{"compound": "Ta3NbCN3", "space_group": "Cm", "system": "at 12 GPa", "method": "PBEsol", "volume per atom [Å3/atom]": 12}
{"compound": "Nb3V2CN4", "space_group": "R-3m", "method": "LDA", "D(E) averaged from about 0.2 eV below to about 0.2 eV above EF [states/eV per atom]": 0.558}
{"compound": "ordered Na0.5Li0.5BF4", "space_group": "Amm2", "system": "-1% biaxial strain in the (010) plane", "method": "PBEsol", "largest B–ligand distance in the first coordination shell [Å]": 1.417}
{"compound": "CoPt", "space_group": "Pmma", "method": "PBEsol", "remark": "without LO-TO splitting", "highest optical phonon frequency at Γ [cm^-1]": 240}
{"compound": "GaAlBN3", "space_group": "P3m1", "method": "rev-vdW-DF2", "volume per atom [Å3/atom]": 9}
{"compound": "Ta3WN4", "space_group": "Imm2", "system": "-1% biaxial strain in the (010) plane", "method": "SevenNet-l3i5 (machine-learned potential)", "volume per atom [Å3/atom]": 11}
{"compound": "ordered CdS0.6Se0.4", "space_group": "R3m", "system": "-0.75% uniaxial strain along [0001]", "method": "PET-MAD-S 1.6 (machine-learned potential)", "volume per atom [Å3/atom]": 27}
{"compound": "Ba2ZrNbO6", "space_group": "P4/mmm", "method": "SevenNet-l3i5 (machine-learned potential)", "lowest zone-center optical phonon frequency (negative if imaginary) [cm^-1]": 72.95}